DFT results

Within r2SCAN meta-GGA, Ca2Na4P4Si (Cc) is found to have a density of states effective mass for electrons of 0.38 m_e, a NC (300 K) of 6e+18 per cm³, an energy difference between the first and second conduction bands of 0.90 eV, an effective mass (holes) of 1.4 m_e, a valence band DOS mass of 2.2 m_e and a 300 K effective density of valence-band states NV of 8.4e+19 per cm³.
Within r2SCAN meta-GGA, sodium dineptunate (P21/c) is found to have a density of states effective mass for electrons of 4.7 m_e, a NC (300 K) of 2.6e+20 per cm³, an E(next same-spin CB) − E(lowest CB) of 0.02 eV, an effective mass (holes) of 41 m_e, a valence band DOS mass of 23 m_e and a 300 K effective density of valence-band states NV of 2.8e+21 per cm³.
Within r2SCAN meta-GGA, CoHfKS3 (P21/m) is found to have a density of states effective mass for electrons of 0.94 m_e, a NC (300 K) of 2.3e+19 per cm³, an E(next same-spin CB) − E(lowest CB) of 0.30 eV, an effective mass (holes) of 4.3 m_e, a valence band DOS mass of 8.3 m_e and a 300 K effective density of valence-band states NV of 6e+20 per cm³.
Within r2SCAN+U, B7FFe3O13 (R3c) is found to have a density of states effective mass for electrons of 22 m_e, a NC (300 K) of 2.7e+21 per cm³, an E(next same-spin CB) − E(lowest CB) of 0.03 eV, a valence band DOS mass of 24 m_e, a 300 K effective density of valence-band states NV of 2.9e+21 per cm³ and a separation of the two highest valence bands in the VBM spin channel of 0.00 eV.
NaLiPdO2 (Imm2) was studied in r2SCAN meta-GGA, where its density of states effective mass for electrons equals 2.3 m_e, its NC (300 K) equals 8.6e+19 per cm³, its energy difference between the first and second conduction bands equals 2.82 eV, its effective mass (holes) equals 2.3 m_e, its valence band DOS mass equals 2.7 m_e and its 300 K effective density of valence-band states NV equals 1.1e+20 per cm³.
Within r2SCAN meta-GGA, O6TeW (P21/c) is found to have a density of states effective mass for electrons of 0.80 m_e, a NC (300 K) of 1.8e+19 per cm³, an energy difference between the first and second conduction bands of 0.00 eV, an effective mass (holes) of 3.3 m_e, a valence band DOS mass of 5.7 m_e and a 300 K effective density of valence-band states NV of 3.4e+20 per cm³.
Bi2ScInO6 (R3) was studied in r2SCAN meta-GGA, where its density of states effective mass for electrons equals 1.5 m_e, its NC (300 K) equals 4.8e+19 per cm³, its energy difference between the first and second conduction bands equals 0.94 eV, its effective mass (holes) equals 3.4 m_e, its valence band DOS mass equals 5.0 m_e and its 300 K effective density of valence-band states NV equals 2.8e+20 per cm³.
C6H12MgO14P2 (P-1) was studied in r2SCAN+rVV10, where its density of states effective mass for electrons equals 6.6 m_e, its NC (300 K) equals 4.3e+20 per cm³, its energy difference between the first and second conduction bands equals 0.30 eV, its effective mass (holes) equals 9.7 m_e, its valence band DOS mass equals 7.4 m_e and its 300 K effective density of valence-band states NV equals 5e+20 per cm³.
Within r2SCAN+rVV10, C12H11Cl2N5O2 (P-1) is found to have a density of states effective mass for electrons of 13 m_e, a NC (300 K) of 1.1e+21 per cm³, an energy difference between the first and second conduction bands of 0.00 eV, an effective mass (holes) of 8.2 m_e, a valence band DOS mass of 6.9 m_e and a 300 K effective density of valence-band states NV of 4.6e+20 per cm³.
Within r2SCAN+rVV10, MgSbSe2Br (C2/m) is found to have a density of states effective mass for electrons of 0.62 m_e, a NC (300 K) of 1.2e+19 per cm³, an energy difference between the first and second conduction bands of 0.50 eV, an effective mass (holes) of 1.7 m_e, a valence band DOS mass of 2.3 m_e and a 300 K effective density of valence-band states NV of 8.5e+19 per cm³.
Within r2SCAN+U, F8K3Mo (C2/c) is found to have a density of states effective mass for electrons of 16 m_e, a NC (300 K) of 1.7e+21 per cm³, an E(next same-spin CB) − E(lowest CB) of 0.00 eV, a ΔE from CBM to opposite-spin CBM of 0.30 eV, an effective mass (holes) of 26 m_e and a valence band DOS mass of 14 m_e.
Within r2SCAN meta-GGA, SrZnTeO5 (C2/c) is found to have a density of states effective mass for electrons of 0.37 m_e, a NC (300 K) of 5.6e+18 per cm³, an energy difference between the first and second conduction bands of 2.59 eV, an effective mass (holes) of 2.8 m_e, a valence band DOS mass of 5.8 m_e and a 300 K effective density of valence-band states NV of 3.5e+20 per cm³.